DFT results

DFT-r2SCAN predicts that In substituting for Ru at the I1 intrinsic stacking fault on (0001) in Ru [P6_3/mmc] (remark: not checked against measurements; the reference site may not be converged) has a segregation energy (on the site nearest the fault plane, negative if bound) of -0.550 eV.
HSE06 on r2SCAN geometries gives an interstitial Li atom at the (10-10) inversion domain boundary (IDB* structure) in AlN [P6_3mc] (defect charge of +1) (remark: not checked against measurements) a segregation energy (on the lowest site in the fault, negative if bound) of -0.455 eV.
PBEsol on rescaled r2SCAN geometries (VASP) gives aluminum substituting for carbon at a double Shockley-type stacking fault on (0001), (6,2) in Zhdanov notation, in SiC [P6_3mc] (4H polytype, Zhdanov stacking sequence running towards the silicon face, in the -1 charge state) (remark: not checked against measurements; uncertain by about 0.01 eV from the potential step across the fault) a segregation energy (on the site nearest the fault plane, negative if bound, from the bulk's cubic site, from the side of the polar fault on which the guest's energy is lower) of 0.063 eV and a segregation energy (on the lowest site near the fault, negative if bound, from the bulk's cubic site, from the side of the polar fault on which the guest's energy is lower) of 0.025 eV.
RPBE on r2SCAN geometries predicts that Bi replacing Nb at the coherent twin interface with (112) twin plane in Nb [Im-3m] (with an in-plane translation away from the ideal structure) (remark: not checked against measurements; the reference site may not be converged) has a segregation energy (on the site nearest the fault plane, negative if bound) of -0.047 eV.
DFT-r2SCAN gives Sc on Cu's site at the extrinsic stacking fault on (111) in Cu [Fm-3m] (remark: not checked against measurements) a segregation energy (on the site nearest the fault plane, negative if bound) of -0.050 eV.
PBEsol on r2SCAN geometries predicts that Ge on N's site at the prismatic stacking fault on (11-20) in GaN [P63mc] (with a shift of 1/2[1-101], charge -1) (remark: not checked against measurements) has a segregation energy (on the site nearest the fault plane, negative if bound) of -0.676 eV.
r2SCAN+rVV10 on rescaled rev-vdW-DF2 geometries gives S in place of one Si atom in the top plane of the Co/Si-terminated CoSi(100) surface (S relaxes off the site) (remark: the same calculation in rev-vdW-DF2 missed its lab check on pure metals; the slab may have a lower magnetic state) a segregation energy (from the like site 4.4 Å deep, negative if this site is favored) of -2.33 eV.
BEEF-vdW on rescaled rev-vdW-DF2 geometries predicts that stepped Rh(211) with one Rh atom at a depth of 2.2 Å replaced by S (S does not stay on-site when relaxed) (remark: the same calculation in rev-vdW-DF2 missed its lab check on pure metals; metastable, as the impurity lies over 1 eV lower away from the site; reference state: run without spin, though it may be magnetic) has a segregation energy (from the like site 4.5 Å deep, negative if this site is favored) of -0.63 eV.